Computed values

amorphous oxide with a metal composition of In:Ga:Zn = 4:1:1, H atom (neighbours Ga at 1.79 Å (which has 4 O), In at 1.84 Å (5 O); nearest O at 2.47 and 2.49 Å) at an O vacancy with one H 4.2 Å away (charge 0; as H on metal; the missing O was bonded to 1 In and 2 Ga; the metals nearest to the vacant site are In at 1.9 Å, Zn at 2.0 Å, In at 2.4 Å, In at 2.5 Å and Ga at 3.4 Å) / LAK on r2SCAN geometries (remark: not checked against measurements; a learned potential made the glass; the structure isn't a minimum in HSE06; this form is never the stable one in HSE06) / isotropic ¹H HFCC: 7.1 MHz / principal hyperfine parameter Aii of ¹H (smallest in magnitude): 6.3 MHz / second-strongest principal hyperfine coupling to the hydrogen-1 nucleus: 6.6 MHz / principal ¹H hyperfine coupling constant of greatest magnitude: 8.4 MHz
amorphous In-Ga-Zn oxide (In:Ga:Zn = 2:1:1), H atom (neighbours Ga at 1.73 Å (which has 3 O), In at 1.91 Å (3 O); nearest O at 2.58 and 2.66 Å) at an O vacancy holding one H (charge 0; as H on metal; the missing O was bonded to 2 In and 1 Ga; nearest metals In at 1.7 Å, Ga at 2.0 Å, In at 2.2 Å, Zn at 3.8 Å and In at 3.9 Å) / HSE06 on r2SCAN geometries (remark: not checked against measurements; a learned potential made the glass; it may ionize in a larger cell; this form is never the stable one in HSE06) / isotropic ¹H HFCC: 213 MHz / principal hyperfine parameter Aii of ¹H (smallest in magnitude): 207 MHz / second-strongest principal hyperfine coupling to the hydrogen-1 nucleus: 212 MHz / principal ¹H hyperfine coupling constant of greatest magnitude: 220 MHz
amorphous In-Ga-Zn oxide (In:Ga:Zn = 1:3:6), H atom (neighbours Ga at 1.59 Å (which has 3 O), Zn at 1.72 Å (4 O); nearest O at 2.29 and 2.48 Å) at an O vacancy with one H 4.0 Å away (charge 0; as H on metal; the missing O was bonded to 1 Ga and 3 Zn; the metals nearest to the vacant site are Zn at 1.6 Å, Zn at 1.7 Å, Zn at 1.8 Å, Zn at 3.5 Å and Zn at 3.5 Å) / HSE06 on r2SCAN geometries (remark: not checked against measurements; a learned potential made the glass; this form is never the stable one in HSE06) / isotropic ¹H HFCC: 13.2 MHz / principal hyperfine parameter Aii of ¹H (smallest in magnitude): 11.8 MHz / second-strongest principal hyperfine coupling to the hydrogen-1 nucleus: 12.0 MHz / principal ¹H hyperfine coupling constant of greatest magnitude: 15.9 MHz
amorphous oxide with a metal composition of In:Ga:Zn = 5:1:3, H atom (neighbours In at 1.84 Å (which has 4 O), In at 1.91 Å (5 O); nearest O at 2.52 and 2.77 Å) at an O vacancy with one H 2.4 Å away (charge 0; as H on metal; the missing O was bonded to 2 In, 1 Ga and 1 Zn; the metals nearest to the vacant site are In at 2.0 Å, In at 2.0 Å, In at 2.6 Å, In at 3.3 Å and Ga at 3.5 Å) / HSE06 on r2SCAN geometries (remark: not checked against measurements; a learned potential made the glass; the structure isn't a minimum in HSE06; it may ionize in a larger cell; this form is never the stable one in HSE06) / isotropic ¹H HFCC: 24.2 MHz / principal hyperfine parameter Aii of ¹H (smallest in magnitude): 22.6 MHz / second-strongest principal hyperfine coupling to the hydrogen-1 nucleus: 22.9 MHz / principal ¹H hyperfine coupling constant of greatest magnitude: 27.2 MHz
amorphous In-Ga-Zn oxide (In:Ga:Zn = 5:1:6), H atom (neighbours In at 1.78 Å (which has 4 O); nearest O at 2.45 and 2.47 Å) at an O vacancy with one H 2.7 Å away (charge 0; as H on metal; the missing O was bonded to 2 In and 2 Zn; the metals nearest to the vacant site are In at 2.0 Å, Zn at 2.0 Å, In at 2.2 Å, Zn at 2.7 Å and Ga at 3.6 Å) / HSE06 on r2SCAN geometries (remark: not checked against measurements; a learned potential made the glass; this form is never the stable one in HSE06) / isotropic ¹H HFCC: 60.1 MHz / principal hyperfine parameter Aii of ¹H (smallest in magnitude): 58.8 MHz / second-strongest principal hyperfine coupling to the hydrogen-1 nucleus: 59.1 MHz / principal ¹H hyperfine coupling constant of greatest magnitude: 62.5 MHz
a-InGaZnO₄ at a low density of 5.53 g/cm³, H atom (neighbours Ga at 1.66 Å (which has 3 O), In at 2.17 Å (3 O), In at 2.34 Å (5 O); nearest O at 2.54 and 2.73 Å) at an O vacancy holding one H (charge 0; as H on metal; the missing O was bonded to 2 In, 1 Ga and 1 Zn; nearest metals Ga at 1.8 Å, In at 2.0 Å, In at 2.5 Å, Zn at 2.6 Å and In at 3.2 Å) / r2SCAN (remark: not checked against measurements; a learned potential made the glass; this form is never the stable one in HSE06) / isotropic ¹H HFCC: 101 MHz / principal hyperfine parameter Aii of ¹H (smallest in magnitude): 94.0 MHz / second-strongest principal hyperfine coupling to the hydrogen-1 nucleus: 96.0 MHz / principal ¹H hyperfine coupling constant of greatest magnitude: 112 MHz